1. process CCl$_2$I$_2$(g) + e⁻ → CCl$_2$I(g) + I⁺(g) + 2e⁻: ωB97M-V//ωB97X-D3(BJ) thermodynamic threshold energy at 0 K 11.87 eV
2. gas-phase ion-pair formation e⁻ + Li(dmae) → Li⁺ + dmae⁻ + e⁻, dmae: 2-dimethylaminoethoxo: PBE0-D3(BJ)//ωB97X-D3(BJ) (remark: not checked against measurements) thermodynamic threshold energy at 0 K 7.92 eV
3. the gas-phase dissociative ionization e⁻ + Rh(EtCp)(C2H4)2 → Rh(C2H4)2⁺ + EtCp + 2 e⁻: B2GP-PLYP-D3(BJ)//ωB97X-D3(BJ) (remark: not checked against measurements; a ground state's spin is unsure) thermodynamic threshold energy at 0 K 10.72 eV
4. electron-induced dipolar dissociation of gaseous MoO$_2$Br into O⁻ and MoOBr⁺: ωB97M-V//ωB97X-D3(BJ) (remark: not checked against measurements; unsure, as CCSD(T) disagrees) thermodynamic threshold energy at 0 K 12.74 eV